First-principles data

DFT (r2SCAN) gives NbGe [Cmcm] a modulus of rigidity (G) of 53 GPa and a Young's modulus of 144 GPa. r²SCAN+rVV10 gives nowackiite (Zn3Cu6As4S12) a modulus of rigidity (G) of 32 GPa and a Young's modulus of 83 GPa. DFT-PBEsol predicts that RuCo2VTaHfSrSb4 [R3m] has a modulus of rigidity (G) of 55 GPa and a Young's modulus of 142 GPa. DFT (r2SCAN) gives Li4ZrGa6Al9 [R-3m] a modulus of rigidity (G) of 46 GPa and a Young's modulus of 115 GPa. DFT (r2SCAN) gives SnHgSrBa [F-43m] a modulus of rigidity (G) of 21 GPa and a Young's modulus of 51 GPa. DFT (r2SCAN) predicts that Fe3Hf [P63/mmc] has a modulus of rigidity (G) of 91 GPa and a Young's modulus of 230 GPa. DFT (r2SCAN) gives MnCaB4 [Pbam] a modulus of rigidity (G) of 181 GPa and a Young's modulus of 399 GPa. DFT (r2SCAN) gives Pt3Mg2O8 [R-3m] a modulus of rigidity (G) of 43 GPa and a Young's modulus of 116 GPa. DFT (r2SCAN) predicts that MgAs2Se4 [C2/m] has a modulus of rigidity (G) of 10 GPa and a Young's modulus of 26 GPa. DFT (r2SCAN) predicts that SnBa3O [Imma] has a modulus of rigidity (G) of 26 GPa and a Young's modulus of 63 GPa. DFT (r2SCAN) gives MgGeTeO6 [P312] a modulus of rigidity (G) of 127 GPa and a Young's modulus of 316 GPa. DFT (r2SCAN) predicts that MgSi2B6 [R3m] has a modulus of rigidity (G) of 51 GPa and a Young's modulus of 133 GPa. DFT (r2SCAN) predicts that BeAc2O4 [P21/c] has a modulus of rigidity (G) of 56 GPa and a Young's modulus of 145 GPa. DFT (r2SCAN) predicts that Sc6HfZr6TaN16 [R-3m] has a modulus of rigidity (G) of 157 GPa and a Young's modulus of 379 GPa. DFT (r2SCAN) gives BeThAs2 [P21/c] a modulus of rigidity (G) of 34 GPa and a Young's modulus of 88 GPa. r²SCAN+rVV10 predicts that SiAsPS6 [Cc] has a modulus of rigidity (G) of 14 GPa and a Young's modulus of 36 GPa.